DFT results

ZrRu5Si4 (P4/mmm) | MACE-MPA-0 (machine-learned potential) | formation energy: -0.63 eV atom⁻¹
Sc5IrGa2 (I4/mmm) | GGA-PBEsol | formation energy: -0.53 eV atom⁻¹
Sr2Ag2SeTeF2 (Cmm2) | r²SCAN+D3(BJ)-ATM+SOC (remark: doubtful: it includes the strain energy of another functional's geometry) | formation energy: -2.22 eV atom⁻¹
FeNi4 (I4/m) | HSE (remark: doubtful: it includes the strain energy of another functional's geometry) | formation energy: -0.13 eV atom⁻¹
Sc4MnPd2Zn (R-3m) | PET-OMat-S (machine-learned potential) | formation energy: -0.50 eV atom⁻¹
CaPb2Te3 (Immm) | BLYP (remark: doubtful: it includes the strain energy of another functional's geometry) | formation energy: -0.87 eV atom⁻¹
Ca3YTe4 (Cmmm) | HSE | formation energy: -1.74 eV atom⁻¹
AgZrPd2 (P63/mmc) | optPBE-vdW | formation energy: -0.42 eV atom⁻¹
Gd2Pt5Si2 (P4/mmm) | HSE | formation energy: -1.20 eV atom⁻¹
Ba5Sb2OS (P4/mmm) | LDA (remark: doubtful: it includes the strain energy of another functional's geometry) | formation energy: -1.67 eV atom⁻¹
C4H6N2Te3 (P21/c) | PBEsol+D3(BJ) (remark: doubtful: it includes the strain energy of another functional's geometry) | formation energy: 0.26 eV atom⁻¹
BeFe2Si (P4/mmm) | r²SCAN | formation energy: -0.09 eV atom⁻¹
Mg2FeH6 (Fm-3m) | RPA@r²SCAN | formation energy: -0.28 eV atom⁻¹; vs expt.: formation enthalpy -247.2 kJ/mol
MgAu2GeSe4 (I-42m) | r²SCAN | formation energy: -0.39 eV atom⁻¹
HfSn2S4Se2 (P-3m1) | rev-vdW-DF2 | formation energy: -0.84 eV atom⁻¹
Sc3RhGaAl2SnGe (Ima2) | vdW-DF2 (remark: doubtful: it includes the strain energy of another functional's geometry) | formation energy: -0.58 eV atom⁻¹
ordered Cu2Cd0.5Hg0.5Br4 (Amm2) | optB88-vdW | formation energy: -0.72 eV atom⁻¹
PtCoGeSi (Pm) | SevenNet-0 (machine-learned potential) | formation energy: -0.54 eV atom⁻¹
BaZrPd2Sb2 (P-3m1) | LDA (remark: doubtful: it includes the strain energy of another functional's geometry) | formation energy: -0.91 eV atom⁻¹
Nb2Sn3S2Se8 (P3m1) | r²SCAN+rVV10 | formation energy: -0.64 eV atom⁻¹
Pb3HgSe2Te2 (Amm2) | LDA (remark: doubtful: it includes the strain energy of another functional's geometry) | formation energy: -0.30 eV atom⁻¹
FePdNi (I4mm) | r²SCAN | formation energy: -0.07 eV atom⁻¹
Y2S2Te (I4/mmm) | PET-OMAD-S (machine-learned potential) | formation energy: -1.66 eV atom⁻¹
AgInSn (R3m) | GGA-PBEsol (remark: doubtful: it relaxed to a cell whose proportions differ from the given one's by over 8%) | formation energy: 0.05 eV atom⁻¹